Calculated properties

crystal; case; theory; remark; infrared intensity (per cell, field normal to the surface) [km/mol]
hydroxylated α-cristobalite SiO2(101) (single silanols, 4.9 OH/nm²); "band of the O-H stretch of weakly hydrogen-bonded OH bonded to Si (the higher in wavenumber of 2 such; 2 modes per cell) at the reacting site before the step Mo(CO)6 → Mo(CO)5* + CO, cell area 1.6 nm²"; PBEsol; not checked against measurements; 3.6
β-Si3N4(0001) surface terminated with 6.0 NH2 and 6.0 NH per nm²; "band of the twist of NH2 bonded to Hf and Si (the highest in wavenumber of 3 such; one mode per cell) at the reacting site after the step N-H* + HfBr4 → N-HfBr3* + HBr, cell area 1.5 nm²"; r2SCAN+rVV10; "not checked against measurements; the product may have lower forms"; 4.1
H:Si(001)-2×1; band of the antisymmetric B-H stretch of BH2 bonded to Ge and Si (one mode per cell) at the reacting site after the step BH3(g) + H* → BH2* + H2(g) (at a surface Ge atom next to Si), cell area 2.4 nm²; r2SCAN+rVV10; "not checked against measurements; the product may have lower forms"; 6.4